{"formula": "alpha-PbO2-type GeO2", "sg": "Pbcn", "case": "V substituting for Ge, 1 in 8", "xc": "GW (G₀W₀@r2SCAN)", "calculated HOMO-LUMO gap [eV]": 1.954}
{"formula": "MgCd2HgTe4 (11-20) surface", "sg": "R3m, No. 160", "case": "film 6.9 angstroms in thickness", "xc": "PET-OMat-S (machine-learned potential)", "γ_surf [J/m2]": 0.2}
{"formula": "CuGaAl", "sg": "P4/nmm, No. 129", "case": "neutral antisite Cu on the Al sublattice (Cu_Al), calculated in a cell of 24 atoms", "xc": "DFT (LDA)", "density of electronic states g(E) within roughly 0.4 eV on either side of the Fermi level [states/eV per atom]": 0.309}
{"formula": "silver thioarsenate (Ag3AsS4)", "sg": "Pmn21, No. 31", "case": "Br atom occupying a S lattice site (Br_S) (site 1 of 3), 1 of 16 replaced", "xc": "DFT (r2SCAN)", "net spin magnetisation per cell [μB]": 1, "maximum atom-resolved spin moment [μB]": 0.159}
{"formula": "AgCuAl3", "sg": "I4mm, No. 107", "xc": "hybrid DFT (HSE06)", "remark": "doubtful: it includes the strain energy of another functional's geometry", "formation enthalpy [eV atom⁻¹]": 0.0}
{"formula": "Nb5In2 (100) surface", "sg": "C2/m, No. 12", "case": "film 9.9 angstroms in thickness", "xc": "GAM", "electron work function [eV]": 3.6}
{"formula": "MnRhCoSi", "sg": "F-43m", "case": "Ga substituting for Co, 1 in 8", "xc": "DFT (r2SCAN)", "remark": "doubtful", "substitutional energy [eV]": 1.6}
{"formula": "MgMnCu2S4 (100) surface", "sg": "I-42m, No. 121", "case": "film 8.0 angstroms in thickness", "xc": "DFT-PBEsol", "ionization energy [eV]": 4.6}
{"formula": "Fe4Co5Al3", "sg": "Imm2, No. 44", "xc": "DFT (r2SCAN)", "mean atomic volume [Å³/atom]": 11}
{"formula": "MnNiSn (11-20) surface", "sg": "P63/mmc, No. 194", "case": "film 4.3 angstroms in thickness", "xc": "r2SCAN+rVV10", "magnetization M [μB per atom]": 1.5}
{"formula": "Ca2MgNi2", "sg": "P4/mbm", "case": "neutral Mg vacancy, 30-atom cell", "xc": "r2SCAN+rVV10", "density of electronic states g(E) within roughly 0.4 eV on either side of the Fermi level [states/eV per atom]": 0.621}
{"formula": "TaRh3", "sg": "R-3m, No. 166", "xc": "DFT (r2SCAN)", "compression modulus [GPa]": 287}
{"formula": "Hg8N4I3Cl", "sg": "P-3m1, No. 164", "xc": "DFT (r2SCAN)", "remark": "doubtful: the cell and its end members may not have kept one structure", "Hg2NCl–Hg2NI mixing energy (P63/mmc endmembers as reference) [meV/atom]": 1.987}
{"formula": "HfZr3S7Se", "sg": "P3m1, No. 156", "xc": "PBE0-1/3", "calculated maximum bandgap in the neighbourhood of the Fermi energy [eV]": 2.472, "calculated HOMO-LUMO gap [eV]": 2.472}
{"formula": "YWN3 (010) surface", "sg": "Pmc21, No. 26", "case": "film 5.9 angstroms in thickness", "xc": "DFT (LDA)", "calculated direct band gap [eV]": 2.090}
{"formula": "CsK2InCl6", "sg": "R3, No. 146", "case": "Sr atom occupying a K lattice site (Sr_K) (site 2 of 2), 1 of 6 replaced", "xc": "DD-r2SCANH", "remark": "doubtful", "calculated maximum bandgap in the neighbourhood of the Fermi energy [eV]": 3.593}
{"formula": "Hg3Zn3Se2Te4", "sg": "Cm, No. 8", "xc": "B3LYP", "calculated maximum bandgap in the neighbourhood of the Fermi energy [eV]": 1.019, "calculated HOMO-LUMO gap [eV]": 1.019}
{"formula": "TlInF3", "sg": "I4/mmm, No. 139", "xc": "hybrid DFT (HSE06)", "calculated direct band gap [eV]": 4.324}
{"formula": "UPdGa", "sg": "P-62m", "case": "(10-10) surface, 5.9 Å film", "xc": "DFT-PBEsol", "electron work function [eV]": 3.2}
{"formula": "Rb4K2AsP", "sg": "C2/m, No. 12", "xc": "HSEsol", "calculated Eg [eV]": 0.5}
{"formula": "Ge6S3SeTe2", "sg": "P1, No. 1", "case": "neutral antisite Ge on the S sublattice (Ge_S) (5-fold site), pure-element reservoirs, 24-atom supercell", "xc": "PET-OMat-S (machine-learned potential)", "remark": "doubtful", "defect formation energy [eV]": 1.5}
{"formula": "CaHOAt (010) surface", "sg": "C2/m, No. 12", "case": "film 8.3 angstroms in thickness", "xc": "DFT (r2SCAN)", "calculated Eg [eV]": 3.9}
{"formula": "SrMg2In6", "sg": "Immm", "case": "(100) surface, 4.4 Å film", "xc": "DFT-PBEsol", "γ_surf [J/m2]": 0.6}
{"formula": "Cs2Li2HfSe4", "sg": "C222", "xc": "HSE06+SOC", "calculated maximum bandgap in the neighbourhood of the Fermi energy [eV]": 3.562, "calculated HOMO-LUMO gap [eV]": 3.562}